Calculated properties

crystal, space group, case, experiment, theory, calculated energy band gap [eV]
(11-20) ordered Mg0.25Hg0.75Te surface, #160, film 4.6 angstroms in thickness, -, HSE06, 2.27
(10-10) YPo surface, #225, film 5.1 angstroms in thickness, -, HSE06, 0.66
(110) Fe2CoPtB2 surface, #42, film 3.7 angstroms in thickness, -, HISS, 0.00
(11-20) BaAuSn surface, #187, film 7.3 angstroms in thickness, -, HSE06, 0.00
ordered Ta1.5Nb1.5S4, #6, -, -, HSE06, 0.00
Cd5STe4, Cm, "(010) surface, 9.0 Å film", -, r2SCAN+D4, 1.86
Mg2TaPd9, #123, -, -, HSE06, 0.00
TlHBr2, -, "(100)-oriented film, thickness ≈ 7 Å, indices referred to the ordered cell, I substituted for the outermost Br", -, LDA, 2.42
ScPdSi, -, "(11-20)-oriented film, thickness ≈ 11 Å, indices referred to the ordered cell, Au substituted for the outermost Pd", -, HSE06, 0.00
(010) Sr4O3F2 surface, #12, film 3.6 angstroms in thickness, -, r2SCAN, 2.51
TiZrNiSi3, #6, -, -, r2SCAN, 0.00
Ta3Cr, -, "(110)-oriented film, ~9 Å thick, outermost Cr replaced by Mn", -, PBEsol, 0.00
(100) HfNb2Si2 surface, #127, film 13.6 angstroms in thickness, -, HSE06, 0.00
(001) ScNbGe surface, #139, film 22.2 angstroms in thickness, -, HSE12, 0.00
(100) BeZn2Te3 surface, #44, film 10.4 angstroms in thickness, -, MS0, 2.19
rhodium metal, -, "(001)-oriented film, ~9 Å thick, outermost Rh replaced by Ni", -, LDA, 0.00
AgCuGa2Se4, #82, -, -, r2SCAN+D3(BJ), 0.64
(100) CsCuF3 surface, #140, film 6.5 angstroms in thickness, -, PBEsol+DMFT, 5.30
(110) ordered Hf0.2Zr0.8C surface, #139, film 7.0 angstroms in thickness, -, SG4, 0.00
(100) La2Ni2Zn surface, #71, film 6.5 angstroms in thickness, -, HSE06, 0.00
MgCdZn4O6, -, "(100)-oriented film, ~13 Å slab cut parallel to {001} of the tetragonal parent structure, with Sn occupying the outermost Zn sites", -, HSE06, 1.92
MoZn3, P63/mmc, "(0001) surface, 15.5 Å film", -, HSE06, 0.00
nickel monoboride, #141, -, "NiB (Cmcm): band gap = 0 eV (metallic, no gap)", HSE06, 0.00
Ta6RhPt5, Immm, "(001) surface, 17.8 Å film", -, HSE06, 0.00